Simulation summary

perovskite modification of SrTiO<sub>3</sub>, (110) film at 0% biaxial strain, space group R3c, pseudocubic axes a ≤ b, single domain at 0 K and fixed strain by r2SCAN+rVV10 with PBEsol's Born charges and ε∞ (remark: this method missed its lab check; functionals disagree on how polar it is; seems to include a switch that may be irreversible; the cell is polar, so this may be a frozen ferroelectric's response; its symmetry isn't settled; r2SCAN+rVV10 missed a lab check of how strain shifts anatase's soft mode; omits the quantum motion that keeps real SrTiO3 non-polar) → out-of-plane induced polarization at 1 MV/cm (softer sense) 36.46 μC/cm², stored energy density U (E = 1 MV/cm, out of plane, softer polarity) 4.92 J/cm³